Formula, Symmetry, Case, Functional, Remark, Result
hexagonal Sr-Ni-Al compound SrNi2Al9, No. 191, r2SCAN structure, r2SCAN, -, "ρ₀λ product along a (constant mean free path approximation) 21.1 ×10⁻¹⁶ Ω m²; c-axis ρ₀λ figure of merit in the constant-mean-free-path approximation 15.7 ×10⁻¹⁶ Ω m²; ρλ product (constant mean free path, from the direction-averaged conductivity) 19.0 ×10⁻¹⁶ Ω m²"
hexagonal W-Rh compound WRh3, No. 194, -, TASK, not checked against measurements, "ρ₀λ product along a (constant mean free path approximation) 11.6 ×10⁻¹⁶ Ω m²; c-axis ρ₀λ figure of merit in the constant-mean-free-path approximation 8.17 ×10⁻¹⁶ Ω m²; (ρ₀λ)_avg, average over transport directions, constant mean free path 10.2 ×10⁻¹⁶ Ω m²"
MoP, P-6m2, -, PBEsol, not checked against measurements, "ρ₀λ product along a (constant mean free path approximation) 12.4 ×10⁻¹⁶ Ω m²; c-axis ρ₀λ figure of merit in the constant-mean-free-path approximation 8.93 ×10⁻¹⁶ Ω m²; (ρ₀λ)_avg, average over transport directions, constant mean free path 11.0 ×10⁻¹⁶ Ω m²"
orthorhombic Ba-Pb compound Ba3Pb5, No. 63, "r2SCAN structure, axes b < a < c", r2SCAN, -, "ρ₀λ product along a (constant mean free path approximation) 47.4 ×10⁻¹⁶ Ω m²; product of bulk resistivity and electron mean free path for current along b, with constant mean free path 34.9 ×10⁻¹⁶ Ω m²; c-axis ρ₀λ figure of merit in the constant-mean-free-path approximation 36.2 ×10⁻¹⁶ Ω m²; ρλ product (constant mean free path, from the direction-averaged conductivity) 38.8 ×10⁻¹⁶ Ω m²"
monoclinic Mo2SbS2, No. 11, "r2SCAN structure, axes b < a < c", PBEsol, -, "ρλ product (constant mean free path, from the direction-averaged conductivity) 27.7 ×10⁻¹⁶ Ω m²"
orthorhombic Al-Ni-Sc compound Al2NiSc, No. 63, "r2SCAN structure, axes a < c < b", HSE06, -, "ρ₀λ product along a (constant mean free path approximation) 11.7 ×10⁻¹⁶ Ω m²; product of bulk resistivity and electron mean free path for current along b, with constant mean free path 16.3 ×10⁻¹⁶ Ω m²; c-axis ρ₀λ figure of merit in the constant-mean-free-path approximation 23.8 ×10⁻¹⁶ Ω m²; ρλ product (constant mean free path, from the direction-averaged conductivity) 15.9 ×10⁻¹⁶ Ω m²"
monoclinic Sr-Cu-Sn compound SrCu2Sn2, No. 12, "r2SCAN structure, axes b < c < a", r2SCAN + SOC, -, "ρλ product (constant mean free path, from the direction-averaged conductivity) 16.0 ×10⁻¹⁶ Ω m²"
orthorhombic Hf3Ni2Si3 (hafnium nickel silicide), No. 63, "r2SCAN structure, axes a < b < c", PBEsol, -, "ρ₀λ product along a (constant mean free path approximation) 28.0 ×10⁻¹⁶ Ω m²; product of bulk resistivity and electron mean free path for current along b, with constant mean free path 16.0 ×10⁻¹⁶ Ω m²; c-axis ρ₀λ figure of merit in the constant-mean-free-path approximation 15.6 ×10⁻¹⁶ Ω m²; ρλ product (constant mean free path, from the direction-averaged conductivity) 18.5 ×10⁻¹⁶ Ω m²"
L21 ScAu2In, -, r2SCAN structure, PBEsol, -, ρλ at constant λ 11.1 ×10⁻¹⁶ Ω m²
orthorhombic Ba2Pd5Ge4 (barium palladium germanide), No. 64, "r2SCAN structure, axes c < a < b", HSE06, -, "ρ₀λ product along a (constant mean free path approximation) 29.3 ×10⁻¹⁶ Ω m²; product of bulk resistivity and electron mean free path for current along b, with constant mean free path 43.7 ×10⁻¹⁶ Ω m²; c-axis ρ₀λ figure of merit in the constant-mean-free-path approximation 21.2 ×10⁻¹⁶ Ω m²; ρλ product (constant mean free path, from the direction-averaged conductivity) 28.8 ×10⁻¹⁶ Ω m²"
S phase (Al2CuMg), -, -, r2SCAN, not checked against measurements, "ρ₀λ product along a (constant mean free path approximation) 11.3 ×10⁻¹⁶ Ω m²; product of bulk resistivity and electron mean free path for current along b, with constant mean free path 16.1 ×10⁻¹⁶ Ω m²; c-axis ρ₀λ figure of merit in the constant-mean-free-path approximation 10.3 ×10⁻¹⁶ Ω m²; (ρ₀λ)_avg, average over transport directions, constant mean free path 12.1 ×10⁻¹⁶ Ω m²"
cubic Li-Ir-Ga compound LiIrGa2, No. 225, r2SCAN structure, r2SCAN, -, ρλ at constant λ 8.28 ×10⁻¹⁶ Ω m²